{"compound": "Ni3Ge2(02-21) surface", "space_group": "R-3m", "system": "spin polarisation off", "method": "r2SCAN", "vacuum work function [eV]": 4.78}